We ran LDA on Ga substituting for Sn (site 2 of 3) in Ca2AgZn3Sn4 in C222 (1 in 12) and found that its ΔE_sub is -0.29 eV.

When Cu2ZnAlSe4 in I-42m is calculated with HSE06, the electronic DOS in a window of about ±0.4 eV centered on the Fermi energy is 0.412 states/eV per atom.

When a neutral Se vacancy (V_Se) (next to 2 Hf and 1 Zr) in HfZrSe3Te in C2/m (36-atom cell, from the pure elements) is calculated with rVV10, the defect formation energy is 2.86 eV.

When the HgZn2S3(110) surface in P21 (11.4 Å film) is calculated with HSE06, the theoretical direct gap E_g,dir is 2.620 eV.